DFT results

Compound; Symmetry; System; Method; Remark; Result
hexagonal zirconium mononitride; P63/mmc; (10-10) face, thickness t = 8.3 Å; PBE; -; "mean distance to the nearest neighbour 2.246 Å; distance between the film's outermost nuclei 6.757 Å; shortest distance between two atoms 2.182 Å"
Ba2Li2CS; P-6m2; (11-20) surface, 8.3 Å film; r²SCAN; -; "mean distance to the nearest neighbour 2.404 Å; distance between the film's outermost nuclei 9.188 Å; shortest distance between two atoms 1.928 Å"
cesium chloride; -; thin (110)-oriented layer, about 14 Å thick, with bromine in place of the outermost chlorine; PBEsol; -; "mean distance to the nearest neighbour 3.523 Å; height between the outermost atoms 11.77 Å; distance from a replaced site to the nearest atom of the rest of the film 3.525 Å"
cubic Ni2ZnCu; Fm-3m; (110) face, thickness t = 8.0 Å; PBEsol; -; "mean distance to the nearest neighbour 2.417 Å; distance between the film's outermost nuclei 6.356 Å; shortest distance between two atoms 2.410 Å"
Pt2Mo-type MoNi2; Immm; (001) face, thickness t = 7.6 Å; PBEsol; -; "mean distance to the nearest neighbour 2.501 Å; distance between the film's outermost nuclei 6.207 Å; shortest distance between two atoms 2.490 Å"
tetragonal FeRu; P4/mmm; (110) face, thickness t = 3.6 Å; PBEsol; doubtful; "mean distance to the nearest neighbour 2.311 Å; distance between the film's outermost nuclei 1.722 Å; shortest distance between two atoms 2.272 Å"
orthorhombic IrPt2; Immm; (001) face, thickness t = 16.7 Å; PBE; -; "mean distance to the nearest neighbour 2.714 Å; distance between the film's outermost nuclei 15.01 Å; shortest distance between two atoms 2.681 Å"
tetragonal HgCd2SeTe2; I-4m2; (100) face, thickness t = 9.2 Å; PBE; -; "mean distance to the nearest neighbour 2.736 Å; distance between the film's outermost nuclei 7.479 Å; shortest distance between two atoms 2.622 Å"
monoclinic In3AlGa2P3As3; Cm; (010) face, thickness t = 6.1 Å; PBEsol; -; "mean distance to the nearest neighbour 2.429 Å; distance between the film's outermost nuclei 4.822 Å; shortest distance between two atoms 2.342 Å"
rhombohedral Hf3NbC4; R-3m; (11-20) face, thickness t = 8.1 Å; PBE; -; "mean distance to the nearest neighbour 2.206 Å; distance between the film's outermost nuclei 6.468 Å; shortest distance between two atoms 2.091 Å"
trigonal NiTeSe; P3m1; (11-20) face, thickness t = 9.3 Å; r²SCAN; -; "mean distance to the nearest neighbour 2.371 Å; distance between the film's outermost nuclei 7.758 Å; shortest distance between two atoms 2.273 Å"
hcp lanthanum; P63/mmc; (0001) face, thickness t = 14.9 Å; r²SCAN; -; "mean distance to the nearest neighbour 3.685 Å; distance between the film's outermost nuclei 12.02 Å; shortest distance between two atoms 3.655 Å"